Calculated properties

bare Rh(111), surface Rh atom (bonded to 9 Rh, and to Cl of the adsorbate; level with the adsorbate-free surface's top heavy atom; one of 6 alike) beside reacted InCl3 (split into ClIn (on Rh) and 2 × Cl (on Rh)), coverage 1.01 per nm² by r²SCAN+rVV10 (remark: other products may be lower) => shortest Rh-Rh bond distance 2.62 Å, Rh-Rh bond length (max) 2.75 Å, length of the Rh-Cl bond to the adsorbed species 2.42 Å
HfO2 in the polar orthorhombic Pca2_1 structure doped with Si at 6.25% of cation sites and containing uncompensated O vacancies at 3.12% of O sites, stress-free, one quasi-random Hf30Si2O62 cell by DFT (r2SCAN) (remark: not checked against measurements) => arithmetic mean of the Voigt and Reuss bulk moduli 204 GPa, Hill average of the shear modulus, μ_H 101 GPa
pristine Cu(100), reaction HfCl4 → HfCl3* + Cl* at a full inhibitor layer of aniline (bound by aniline → C6H6N* + ½ H2; 3.9 per nm²), 1.01 nm² cell, gas at 10 Pa by transition-state theory on r²SCAN+rVV10 (remark: not checked against measurements; the inhibitors move aside, over an unknown barrier; the top may be a constrained point on the way into the layer; with estimated vibrations) => Arrhenius activation energy of the reaction from the adsorbed state at 250 °C 0.58 eV, log10 of the pre-exponential factor for the reaction from the adsorbed state in s⁻¹ at 250 °C 12.9, log k (base 10, k in s⁻¹) for the surface reaction from the adsorbed state at 250 °C 7.3, log10 of the back-reaction rate constant in s⁻¹ at 250 °C 7.5, log10 of the forward turnover frequency in s⁻¹ at 250 °C, neglecting the reverse reaction 0.0
Ru(0001)-(2×2) with 0.25 ML of O in hcp sites, N atom (in C2H6N; bonded to 2 C, and to 2 Ru of the surface) of the adsorbed product of the step SiMe3(NMe2) → SiMe3* + NMe2*, coverage 0.99 per nm² by PBEsol ΔSCF on r²SCAN+rVV10 geometries (remark: not checked against measurements; the product may have lower forms) => N 1s BE shift from N attached to 2 C and one Si in TMSDMA vapor, after addition of the adsorbate-free substrate's work function 0.07 eV
RuAl (Pm-3m), randomly placed interstitial C atoms, 2.8 per 100 lattice sites, atoms at rest, averaged over directions by PBEsol + Kubo-Greenwood (remark: not checked against measurements) => residual electrical resistivity 10.0 μΩ·cm, ρ_res/c (c = defect concentration) 3.5 μΩ cm per % of sites
F on O's site in amorphous InGaZnO4 (cooled at 3 K/ps), at an O site originally bonded to Zn at 1.96 Å, Ga at 2.02 Å, In at 2.19 Å, In at 2.26 Å, Fermi level at the conduction band minimum, against ½F2 and ½O2 by HSE06 (relaxed in HSE06) (remark: a learned potential made the glass; not checked against measurements; one site in one model) => E_f (q = +1) -0.60 eV, E_f (q = -1) 0.46 eV
Mo on the Ti sublattice at the (011) twin in C54 TiSi2, 0.88 solute atoms per nm², with a the shortest axis and c the longest by LAK + Landauer transport (remark: the same calculation in r2SCAN missed its lab check on pure metals' clean boundaries; the solute hardly binds there; the solute's site lies off the boundary plane; may not be converged) => Δγ_GB (specific resistance change from the clean GB) 0.157 fΩ m², specific resistance 0.971 fΩ m², electron reflection coefficient R (mean) 37.4 %, Landauer–Büttiker conductance per unit area 0.3853 ×10¹⁵ S/m²
the reaction Al(acac)(CH3)* → Al(CH3)* + acac* on Al/Ir-terminated IrAl(110), acac: acetylacetonate by RPBE//rev-vdW-DF2 (remark: the saddle has no imaginary mode on a rigid slab; the surface itself rearranges; DFT didn't follow the whole path) => activation barrier relative to the adsorbed reactant 1.31 eV
shorted capacitor of wurtzite Al0.67Sc0.33N (0001) on Ti-ended TiN(111) and under Ru(0001), 8 cation planes thick, ordered alloy with zigzag chains of the rarer cation, rock-salt TiN and hcp Ru strained to fit the film, abrupt single-domain model, polarized away from the top interface by LDA on r²SCAN+rVV10 geometries (remark: not checked against measurements; the bottom electrode is strained by up to 5.6%) => out-of-plane E-field in the film (negative if depolarizing) 0.5 MV/cm
gas-phase reaction BCl3(NHMe2) → BCl3 + HNMe2 by a collision-limit estimate on r²SCAN-D4//PBE0-D3(BJ) (remark: not checked against measurements) => log10 of an upper bound on the high-pressure rate constant in s⁻¹ at 200 °C 4.9, log10 of an upper bound on the high-pressure rate constant in s⁻¹ at 300 °C 7.3, log10 of an upper bound on the high-pressure rate constant in s⁻¹ at 400 °C 9.0
Si (silicon) (Fd-3m), coherent twin interface on the (111) plane, with 2×10²⁰ free holes per cm³ by LDA on r²SCAN geometries (remark: not checked against measurements) => fault energy per unit area 5.9 mJ/m²
initially clean monoclinic ZrO2(-111) with 1.5 O per nm² each replaced by 2 Br, reaction O(surface) + Br2(g) → 2 Br(surface) + 1/2 O2(g), 1.33 nm² cell by HSE06//r²SCAN+rVV10 (remark: not checked against measurements) => avg. reaction energy, zero to current coverage -0.47 eV
rutile titanium dioxide, vacancy–Al defect pair (V(O)–Al(Ti)), charge 0, spin 1/2, about C1 symmetry, nucleus: Al with 5 O at 1.76 to 1.95 Å, part of the defect, 2.87 Å from the atom with the most spin by hybrid DFT (HSE06) => ²⁷Al C_Q -9.23 MHz, asymmetry of the EFG tensor 0.09, local spin population from Voronoi analysis 0.003 electrons, PAW-sphere s spin population of the atom 0.002 electrons, d-projected spin magnetization within the atom's PAW sphere 0.001 electrons
*CCCCC → *CCC + *C2 on the Si-terminated (112) facet of tetragonal-phase WSi2 by harmonic transition-state theory on optB88-vdW//rev-vdW-DF2 (remark: the same calculation in rev-vdW-DF2 missed its lab check on barriers; the surface itself rearranges) => decadic logarithm of the forward rate coefficient in s⁻¹ at 200 °C -6.4, decadic logarithm of the forward rate coefficient in s⁻¹ at 300 °C -2.9, decadic logarithm of the forward rate coefficient in s⁻¹ at 400 °C -0.4, base-10 logarithm of the per-site reverse rate constant in s⁻¹ at 300 °C and unit coverages 2.9
gaseous CuCp(NMe3), name: (cyclopentadienyl)(trimethylamine)copper by r²SCAN-D4//ωB97X-D3(BJ) (remark: not checked against measurements; the ion is at best metastable; a dipole-bound anion wouldn't show in this basis) => adiabatic electron affinity (anion is a weakly bound complex of fragments) -0.56 eV
Be-Sn co-doped wurtzite AlN with 25% Be and 25% Sn on the cation sites, stress-free, one quasi-random Al24Be12Sn12N48 cell by hybrid DFT (HSE06) (remark: this method missed its lab check) => computed VBM–CBM gap (counting any defect levels) 2.94 eV